With HSE06 (partly with r²SCAN force constants) + T-matrix and Boltzmann transport, we obtain for Li on Al's site in α-Al2O3 (R-3c) (charge -2, no free-carrier scattering, 1e20 defects/cm³, averaged over directions) (remark: the same calculation in r2SCAN missed its lab check on dopants that give free carriers; the defect's scattering is probably a little low) a reduction of the lattice thermal conductivity at 300 K of 10 % and an added thermal resistivity at 300 K of 3.1 m K/kW.
Calculations on AlF₃/Mo(111) with rev-vdW-DF2 (remark: this method missed its lab check on binding energies) yield a harmonic free energy of adsorption at 10 Pa (200 °C) of -1.94 eV, a harmonic free energy of adsorption at 10 Pa (300 °C) of -1.68 eV and a harmonic free energy of adsorption at 10 Pa (400 °C) of -1.43 eV.
With optB88-vdW//rev-vdW-DF2, we obtain for the reaction CF3* → CF2* + F* on Rh(211) (remark: not checked against measurements) a reaction energy (each species adsorbed separately) of -0.82 eV.
Calculations on the gas-phase reaction SnH2(OH2) → SnH2 + H2O with a collision-limit estimate on ωB97M-V//PBE0-D3(BJ) (remark: not checked against measurements) yield a log10 of an upper bound on the high-pressure rate constant in s⁻¹ (200 °C) of 10.5, a log10 of an upper bound on the high-pressure rate constant in s⁻¹ (300 °C) of 11.4 and a log10 of an upper bound on the high-pressure rate constant in s⁻¹ (400 °C) of 12.1.
With harmonic transition-state theory on optB88-vdW//rev-vdW-DF2, we obtain for the reaction SiH2I* → SiH2* + I* on Cu(111) (remark: the same calculation in rev-vdW-DF2 missed its lab check on barriers) a log10 of the forward rate constant in s⁻¹ (200 °C) of 12.7, a log10 of the forward rate constant in s⁻¹ (300 °C) of 12.7, a log10 of the forward rate constant in s⁻¹ (400 °C) of 12.6 and a log10 of the backward rate constant in s⁻¹ (300 °C, per site at unit coverages) of 11.9.
Calculations on the N-for-O substitution in amorphous In-Zn oxide with 2 In to every 1 Zn (O site, first coordination shell in the undefected structure: 3 In at 2.09, 2.09, 2.12 Å) with DFT-r2SCAN (remark: a learned potential made the glass; not checked against measurements, and a related check on crystals missed; the RPA puts such levels lower in energy; one site in one model; includes a lasting rearrangement of the glass) yield a transition level below conduction band (+1/-1) of -0.14 eV.
Calculations on the HF/H₃O⁺ pathway for Si–O cleavage of the SiO_xN_y model cluster Si(NH₂)₂(OH)-OSiH₃ in water (associative route in 1 M pre-associated etchant with 3 extra explicit solvent waters, an alternative to the lowest-lying route located) with ωB97M-V/SMD//B3LYP-D4 (remark: this method missed its lab check; rough, as a constrained structure stands in for a saddle) yield a Gibbs energy barrier at 25 °C (largest rise from the reactants or any minimum reached first) of 39.1 kJ/mol.
With optB88-vdW//rev-vdW-DF2, we obtain for Al(C₂H₅)₂F on the Al-terminated (100) surface of RuAl (remark: the same calculation in rev-vdW-DF2 missed its lab check) an adsorption energy (negative if bound) of -2.13 eV and a formation energy (against Al(s), CH4(g), HF(g) and H2(g)) of -0.87 eV.
Calculations on a Ga atom (bonded to 4 O at 1.80 to 1.91 Å) in amorphous multicomponent oxide with In, Ga and Zn cations in a mole ratio of 3:1:1 (melt-quench model no. 1, without defects) with r²SCAN with semicore states (remark: such values missed their lab check; a learned potential made the glass) yield a quadrupole coupling C_Q of ⁷¹Ga of 20.7 MHz.
With rev-vdW-DF2, we obtain for a substitutional In atom in the top layer of Ru(0001) a height of In above the clean surface's top atoms of 0.59 Å, a displacement of In from the lattice site of 0.59 Å, a distance from In to the nearest Ru of 2.84 Å, a Bader charge of In of 0.35 e and a largest displacement of a host atom of 0.07 Å.
Calculations on ZnO (P63mc) (wurtzite structure, in shear on (11-22) along [-1-123], other stresses relaxed) with DFT-r2SCAN (remark: this method missed its lab check) yield an ideal shear strength (first peak of the true stress) of 7.65 GPa and a ratio of the ideal strength to the shear modulus of 0.159.
Calculations on an O atom (bonded to 1 Ga and 2 Zn; to 1 Ga and 3 Zn without the defect; 3.57 Å from the defect) at an O vacancy (charge 0; the missing O was bonded to 1 Ga and 3 Zn; nearest metals Zn at 1.7 Å, Ga at 1.8 Å, Zn at 2.2 Å, Zn at 3.3 Å and Zn at 3.5 Å) in low-density amorphous structure of InGaZnO₄ at 5.53 grams per cubic centimetre with DFT-r2SCAN (remark: such values missed their lab check; a learned potential made the glass) yield a quadrupole coupling C_Q of ¹⁷O of -3.20 MHz and a field-gradient asymmetry η of 0.75.
Calculations on an isolated pair of neutral Pd and Sb atoms (lowest electronic state found, relative to the separate atoms) with scalar-relativistic ωB97M-V (remark: not checked against measurements) yield an interaction energy (0.35 Å apart) of 8912.1 eV, an interaction energy (0.4 Å apart) of 6155.6 eV, an interaction energy (0.45 Å apart) of 4452.7 eV, an interaction energy (0.5 Å apart) of 3317.6 eV, an interaction energy (0.6 Å apart) of 1890.6 eV and an interaction energy (0.7 Å apart) of 1086.7 eV.
Calculations on vanadium incorporated on the Hf sublattice in monoclinic hafnia (P2₁/c, monoclinic) (N↑ − N↓ equivalent to 2 μB at q = -1 and 3 μB at q = -2) with DFT-r2SCAN (remark: such energies were too low in their lab check) yield a vertical photoionization energy (electron release from charge -2) of 1.64 eV.
Calculations on the Σ5 (310)[001] symmetric tilt grain boundary in β-Sn with DFT-PBEsol (remark: the same calculation in r2SCAN missed its lab check; a lower structure may exist; may depend on the cell's size; the boundary is a wide layer) yield a grain boundary energy of 0.295 J/m².
Calculations on an isolated neutral Rb–Hf atom pair (lowest electronic state found, relative to the separated-atom limit) with scalar-relativistic ωB97M-V (remark: not checked against measurements; lacks spin-orbit coupling, which matters here) yield an interaction energy (3 Å apart) of 0.157 eV.
Calculations on wurtzite GaN co-doped with Sr (16.7% of cation sites) and Ge (16.7% of cation sites) (unstressed single-domain crystal, disorder represented by a single Ga₃₂Sr₈Ge₈N₄₈ quasirandom cell) with r²SCAN+rVV10 (remark: not checked against measurements; linear only in small strains; functionals disagree widely) yield a piezoelectric constant e33 of -0.79 C/m².
With HSE06+rVV10 on r²SCAN+rVV10 geometries, we obtain for Sn/GaS monolayer with one upper-face S monovacancy (one Sn atom, no substrate) (remark: the same calculation in r2SCAN+rVV10 missed its lab check) a binding energy (at its deepest site, against the free atom, positive if bound) of 2.60 eV, an energy relative to the free atom (at the transition state for passing through) of 0.03 eV, an energy relative to an adatom on the pristine sheet (at its deepest site) of -1.81 eV and an energy relative to an adatom on the pristine sheet (at the transition state for passing through) of 0.82 eV.
Calculations on the gas-phase dissociative electron attachment e⁻ + SnClBr3 → SnBr3⁻ + Cl with CCSD(T)//ωB97X-D3(BJ) (remark: not checked against measurements) yield a thermochemical threshold energy at 0 K of -0.56 eV.
Calculations on the N-N pair (interstitial N) in Ir (Fm-3m) (108-site supercell) with DFT-r2SCAN (remark: not checked against measurements; the interaction reaches far, so further shells and periodic images may matter; only an order of magnitude, with no vibrational entropy) yield a log10 of the equilibrium pairing constant (the pairs' concentration over the product of the lone atoms', all per host atom, in dilute solution at 100 °C) of 4.4 and a log10 of the equilibrium pairing constant (the pairs' concentration over the product of the lone atoms', all per host atom, in dilute solution at 400 °C) of 2.4.
With rev-vdW-DF2, we obtain for the band of the skeletal bend at La bonded to five F and three O (mixed with the antisymmetric La-F stretch of F bonded to three La; skeletal bend at La bonded to six F and two O; the lower in wavenumber of 2 such; one mode per cell) on fluorinated hexagonal La2O3(0001), with 15.0 F per nm² (slab model with a cell area of 1.2 nm²) (remark: such values missed their lab check in r2SCAN+rVV10; one of several forms of this termination) a harmonic wavenumber of 432 cm-1.
Calculations on outward diffusion of F at the Al/Ni-terminated NiAl(110) surface (1.4 F atoms/nm², from its most stable site 2.15 to 4.3 Å deep to that up to 2.15 Å deep) with RPBE on rescaled rev-vdW-DF2 geometries (remark: not checked against measurements) yield an overall barrier (without zero-point energy) of 0.22 eV.
With transition-state theory on ωB97M-V//PBE0-D3(BJ), we obtain for the gas-phase reaction Nb(OiPr)5 + H2O → Nb(OH)(OiPr)4 + iPrOH (remark: not checked against measurements; the saddle lies below the separated products; the reactants first form a complex; the barrier from the reactants' complex may be much higher) a log10 of the rate per molecule in s⁻¹ under 100 Pa of the co-reactant (200 °C) of 3.2, a log10 of the rate per molecule in s⁻¹ under 100 Pa of the co-reactant (300 °C) of 2.9 and a log10 of the rate per molecule in s⁻¹ under 100 Pa of the co-reactant (400 °C) of 2.7.
With r²SCAN+rVV10, we obtain for HF/Si(111):OH, with each top-layer Si bonded to a single OH (molecular adsorbate, areal density 0.87 nm⁻²) (remark: an idealized termination) a net Bader charge on the adsorbate of -0.05 e and a vacuum level shift on adsorption of 0.30 eV.
With DFT-HSE06, we obtain for the Ti adatom on freestanding 1L β-arsenene (remark: such sites, shapes and spins missed their lab check) a net spin moment (charge +1) of 1 μB, a distance from the Ti atom to its nearest neighbour, As (charge +1) of 2.51 Å, a Bader charge of the Ti atom (charge +1) of 1.42 e, a net spin moment (charge 0) of 0.0 μB, a distance from the Ti atom to its nearest neighbour, As (charge 0) of 2.38 Å and a Bader charge of the Ti atom (charge 0) of 1.46 e.
Calculations on Ru(C6H6)(chd) adsorbed on Ru/Si-terminated CsCl-type RuSi(110) (chd: 1,3-cyclohexadiene) with r²SCAN+rVV10//rev-vdW-DF2 (remark: the same calculation in rev-vdW-DF2 missed its lab check on binding energies) yield a harmonic free energy of adsorption at 10 Pa (200 °C) of 0.35 eV, a harmonic free energy of adsorption at 10 Pa (300 °C) of 0.63 eV and a harmonic free energy of adsorption at 10 Pa (400 °C) of 0.90 eV.
With ωB97M-V//ωB97X-D3(BJ), we obtain for the gas-phase electron-impact dissociative ionization GeH₂(OH₂) + e⁻ → GeH₂⁺ (weakly bound complex) + H₂O + 2e⁻ (remark: not checked against measurements) a thermochemical threshold energy at 0 K of 9.22 eV.
Calculations on a Ta atom (bonded to 5 N at 1.98 to 2.40 Å and 1 O at 2.23 Å; 2.0 Å from the defect's centre; in the electrode's outer plane) at an O vacancy (2.0 Å into the amorphous HfO2 from the electrode's outer plane) in a stack of TaN(001)/a-HfO₂/TaN(001) MIM structure with 4.8 added oxygen atoms per nm² with LAK ΔSCF on r²SCAN geometries (remark: atoms' shifts narrowly missed their lab check; one small model of the interface; the stack has a lower, rebuilt form; includes a wider rearrangement of the stack; atoms move off their sites; a lower structure may be missing) yield a core-level Ta 4f binding-energy shift (relative to the same atom without the defect) of 0.07 eV.
With r²SCAN-D4//ωB97X-D3(BJ), we obtain for gas-phase negative ion formation via e⁻ + SiF₂ClI → SiFClI⁻ + F (remark: not checked against measurements) a thermochemical threshold energy at 0 K of 3.66 eV.
With transition-state theory on HSE06-D3(BJ)//r²SCAN+rVV10, we obtain for the reaction N-H* + HfCp2Cl2 → N-Hf(C5H5)2Cl* + HCl (HfCp2Cl2 = dichlorobis(cyclopentadienyl)hafnium) at a full inhibitor layer of acetylacetone (enol) (bound by Hacac + NH2* → C5H7O2* + NH3; 3.4 per nm²) on amorphous Si3N4 with 4.3 NH2 and 4.3 NH per nm² (1.16 nm² cell, gas at 10 Pa) (remark: not checked against measurements; from a constrained structure, not a true saddle; its edge-sharing tetrahedra may be unusually reactive; one patch of a glass that a learned potential made; the slab has a lower form; with estimated vibrations) a log10 of the rate constant of the reaction from the adsorbed state in s⁻¹ (250 °C) of -76.1.
Calculations on F in place of one W atom 3.1 Å below the W(100) surface (F relaxes off the site) with rev-vdW-DF2 (remark: this method missed its lab check on pure metals) yield a substitution energy (F taken from gaseous HF minus ½ H2, W returned to solid W) of 4.42 eV and a segregation energy (from the like site 4.6 Å deep, negative if this site is favored) of -0.53 eV.
With TASK, we obtain for oxygen vacancy (V_O) close to the interface between amorphous HfO₂ and amorphous InGaZn₄O₇ (layer: amorphous InGaZn₄O₇, distance from interface 1: 6.7 Å, bonded atoms: 2 Ga + 1 Zn) (remark: one site in one model; the glass itself may hold the carrier; not converged with the cell's size; a lower structure may be missing; the same calculation in HSE06 missed its lab check) a transition level above valence band of amorphous InGaZn4O7 (+2/0) of 2.24 eV.